Simulation summary

| Formula | Case | Theory | Remark | Result |
|---|---|---|---|---|
| CH$_2$CH* → C$_2$H$_2$* + H* on Ru(0001) | - | harmonic transition-state theory on rev-vdW-DF2 | this method missed its lab check on barriers | log10 of the forward rate coefficient in s⁻¹ at 200 °C 9.8; log10 of the forward rate coefficient in s⁻¹ at 300 °C 10.4; log10 of the forward rate coefficient in s⁻¹ at 400 °C 10.8; log10 of the reverse rate constant in s⁻¹ at 300 °C, per site at unit coverages 4.7 |
| reaction of adsorbed cyclo[CCHCH(O)CHCHCH] with adsorbed O to adsorbed cyclo[CCCH(O)CHCHCH] and OH on Mo(110) | - | harmonic transition-state theory on RPBE//rev-vdW-DF2 | - | log10 of the forward rate constant in s⁻¹ at 200 °C, per site at unit coverages -6.6; log10 of the forward rate constant in s⁻¹ at 300 °C, per site at unit coverages -3.2; log10 of the forward rate constant in s⁻¹ at 400 °C, per site at unit coverages -0.8; log10 of the reverse rate constant in s⁻¹ at 300 °C, per site at unit coverages 6.0 |
| elementary step OH_ad → H_ad + O_ad on the Rh(111) surface in the presence of 6.0 coadsorbed CH$_3$C per nm² | 1.01 nm² cell | harmonic transition-state theory on r2SCAN+rVV10//rev-vdW-DF2 | the same calculation in rev-vdW-DF2 missed its lab check on clean surfaces' barriers; the slab's lower magnetic state isn't used | log10 of the forward rate coefficient in s⁻¹ at 200 °C 4.0; log10 of the forward rate coefficient in s⁻¹ at 300 °C 5.6; log10 of the forward rate coefficient in s⁻¹ at 400 °C 6.7; log10 of the reverse rate constant in s⁻¹ at 300 °C, per site at unit coverages 2.7 |